Calculated properties

Compound	Symmetry	Case	Functional	Result
W<sub>2</sub>PtAl<sub>3</sub>	R-3m, #166	lattice fixed to that of Ta<sub>2</sub>PtAl<sub>3</sub>	r2SCAN+SOC	DOS within ~0.2 eV of E<sub>F</sub> 0.469 states/eV per atom
Ti2SnS3Se3	P3m1	-1% uniaxial strain along [1-100]	BEEF-vdW	DOS within ~0.2 eV of E<sub>F</sub> 0.195 states/eV per atom; strain energy 0.863 meV per atom; uniaxial stress σ (positive in tension) -0.999 GPa
Ta<sub>2</sub>Cu<sub>2</sub>C	R-3m, #166	-	SevenNet-l3i5 (machine-learned potential)	E<sub>f</sub> -0.20 eV per atom
Co<sub>2</sub>NiCu<sub>4</sub>	P1, #1	-	BEEF-vdW	magnetic moment 0.51 μB per atom